With DFT-r2SCAN, we obtain for BeCl4Li2 [I-42d] a ΔEf of -1.88 eV/atom. When BeCl4Li2 (phase not stated) is measured, the formation enthalpy is -1320 kJ/mol (298 K).